Computed values

PET-OMat-S (machine-learned potential) predicts that monoclinic ordered Ga<sub>0.4</sub>Al<sub>0.6</sub>As<sub>0.2</sub>Sb<sub>0.8</sub> (Cm) has an enthalpy of formation of -0.18 eV atom⁻¹.
HSE06 gives cubic Ag<sub>3</sub>PTe<sub>4</sub> (P-43m) (remark: doubtful: it includes the strain energy of another functional's geometry) an enthalpy of formation of 0.00 eV atom⁻¹.
SevenNet-l3i5 (machine-learned potential) gives LuY2Fe9 (R-3m) an enthalpy of formation of -0.14 eV atom⁻¹.
MACE-MPA-0 (machine-learned potential) predicts that monoclinic AuIrMo (P2<sub>1</sub>/m) has an enthalpy of formation of 0.08 eV atom⁻¹.
r2SCAN+rVV10 predicts that monoclinic MoV<sub>2</sub>Te<sub>6</sub> (C2/m) has an enthalpy of formation of -0.34 eV atom⁻¹.
r2SCAN gives monoclinic AuCuNi<sub>2</sub>Se<sub>8</sub> (C2/m) an enthalpy of formation of -0.19 eV atom⁻¹.
HSE06 gives Na2UF8 (I4/mmm) an enthalpy of formation of -3.26 eV atom⁻¹.
BEEF-vdW predicts that YPt3B2 (P6/mmm) has an enthalpy of formation of -0.51 eV atom⁻¹.
r2SCAN predicts that monoclinic ordered In<sub>0.5</sub>Ga<sub>0.5</sub>Sb<sub>0.5</sub>As<sub>0.5</sub> (Cm) has an enthalpy of formation of -0.28 eV atom⁻¹.
PBEsol gives trigonal TiZrHfO<sub>6</sub> (P3m1) an enthalpy of formation of -3.34 eV atom⁻¹.
PBEsol predicts that Y4HfRh5 (P4/mmm) has an enthalpy of formation of -0.83 eV atom⁻¹.
PBEsol predicts that monoclinic Pd<sub>2</sub>Pt<sub>3</sub>Fe<sub>4</sub> (C2/m) has an enthalpy of formation of -0.13 eV atom⁻¹.
SevenNet-l3i5 (machine-learned potential) predicts that cubic Cu<sub>4</sub>IrTa (F-43m) has an enthalpy of formation of -0.09 eV atom⁻¹.
AM05 predicts that orthorhombic HfNa<sub>2</sub>Cs<sub>2</sub>Te<sub>4</sub> (C222) has an enthalpy of formation of -1.03 eV atom⁻¹.
r2SCAN+rVV10 gives monoclinic CrHf<sub>5</sub>N<sub>6</sub> (C2/m) (remark: not the ground state) an enthalpy of formation of -1.75 eV atom⁻¹.
RPA@r2SCAN predicts that CrCdO2 (R-3m) has an enthalpy of formation of -1.60 eV atom⁻¹.
r2SCAN predicts that rhombohedral BeHg<sub>4</sub>Se<sub>2</sub>Te<sub>3</sub> (R3m) has an enthalpy of formation of -0.19 eV atom⁻¹.
PBEsol+D3(BJ) gives rhombohedral AlIn<sub>6</sub>Sb<sub>7</sub> (R3) (remark: doubtful: it includes the strain energy of another functional's geometry) an enthalpy of formation of 0.01 eV atom⁻¹.
r2SCAN+rVV10 gives rhombohedral La<sub>2</sub>MgTe<sub>4</sub> (R-3m) an enthalpy of formation of -1.49 eV atom⁻¹.
HSE06 predicts that hexagonal Al<sub>3</sub>Ga<sub>2</sub>PdHg<sub>3</sub> (P-62m) has an enthalpy of formation of -0.08 eV atom⁻¹.
AM05 predicts that tetragonal Pt<sub>9</sub>MnZr<sub>2</sub> (P4/mmm) (remark: doubtful: it includes the strain energy of another functional's geometry) has an enthalpy of formation of -0.80 eV atom⁻¹.
PBEsol gives rhombohedral Bi<sub>2</sub>CdK<sub>2</sub>Rb<sub>2</sub> (R-3m) an enthalpy of formation of -0.34 eV atom⁻¹.
mBEEF predicts that orthorhombic Al<sub>3</sub>TaTi<sub>2</sub> (Cmmm) has an enthalpy of formation of -0.39 eV atom⁻¹.
HSE06 predicts that orthorhombic SnPtLaSi (Cmcm) has an enthalpy of formation of -1.11 eV atom⁻¹.